NdTe3 (space group Cmcm), sheet, 1 layer | LDA+U+SOC | maximum local spin moment 2.812 μB | largest orbital moment magnitude on any atom 3.904 μB
monoclinic Ni3AgSn3(0 1 0) slab (space group Cm, monoclinic), 6.1 Å film | r2SCAN | surface formation energy 1.03 J m-2
hexagonal CrRh3(11-20) slab (space group P-6m2, hexagonal), 8.0 Å film | HSE03 | mean density of states in a window of roughly ±0.2 eV centred on EF 0.812 states/eV per atom
triclinic TiRhPtPd (space group P-1, triclinic) | HISS+SOC | calculated band gap Eg 0.00 eV
orthorhombic K2AuP (space group Cmcm, orthorhombic), Bi-on-P substitution, 1 in 8 | PBEsol | ΔE_sub 0.57 eV
orthorhombic Sr2CuF6 (space group Cmce, orthorhombic) | HSE06 | calculated HOMO-LUMO gap 5.527 eV | maximum local spin moment 0.822 μB
Ag3Sn, (0001) film, about 7 Å thick | r2SCAN+rVV10 (remark: doubtful) | mean density of states in a window of roughly ±0.2 eV centred on EF 0.329 states/eV per atom
ZrTaSi, (001) thin film, about 7 Å thick (on the ordered crystal's own axes) | mBEEF | mean density of states in a window of roughly ±0.2 eV centred on EF 0.623 states/eV per atom